Computed values

MS-B86bl run on Sc4CoNi3 (No. 123), substitutional iron on the nickel site (Fe_Ni) (site 2 of 2), 1 out of 12 (remark: doubtful: it includes the strain energy of another functional's geometry) finished: substitution energy E_sub = 0.84 eV
PBEsol run on Rb2Cu2TiTe4 (No. 21), substitutional antimony on the tellurium site (Sb_Te), 1 out of 16 finished: substitution energy E_sub = 1.53 eV
r2SCAN run on M-yttrium niobate, substitutional lutetium on the yttrium site (Lu_Y), 1 out of 4 finished: substitution energy E_sub = 0.29 eV
MS1 run on Cr3Si (Pm-3n), Na substituting for Si, 1 in 8 finished: substitution energy E_sub = 6.65 eV
HSE06 run on SrPd3Si (C2/m), Ag substituting for Pd (12-fold site), 1 in 18 finished: substitution energy E_sub = 1.20 eV
HSE06 run on ordered WSe1.5Te0.5 (No. 25), substitutional antimony on the tellurium site (Sb_Te), 1 out of 4 (remark: doubtful: it includes the strain energy of another functional's geometry) finished: substitution energy E_sub = 1.41 eV
HSE06 run on LaIrAl2 (No. 160), substitutional indium on the aluminum site (In_Al) (site 2 of 2), 1 out of 16 finished: substitution energy E_sub = 0.54 eV
r2SCAN+SOC run on MgNi4Ga3 (No. 166), substitutional indium on the gallium site (In_Ga) (8-fold site), 1 out of 12 (remark: doubtful: it includes the strain energy of another functional's geometry) finished: substitution energy E_sub = 0.84 eV
r2SCAN run on In2Ga2PAs3 (Pm), Si substituting for As (site 6 of 6), 1 in 12 (remark: doubtful) finished: substitution energy E_sub = 1.60 eV
r2SCAN+rVV10 run on Sc2VAlO6 (No. 146), substitutional tin on the vanadium site (Sn_V), 1 out of 4 finished: substitution energy E_sub = 3.23 eV
rev-vdW-DF2 run on HfZrTaSe6 (P3m1), Bi substituting for Ta, 1 in 4 (remark: doubtful: it includes the strain energy of another functional's geometry) finished: substitution energy E_sub = 1.60 eV
PET-OMAD-S (machine-learned potential) run on Pt3B2 (No. 167), substitutional carbon on the boron site (C_B), 1 out of 16 finished: substitution energy E_sub = 2.86 eV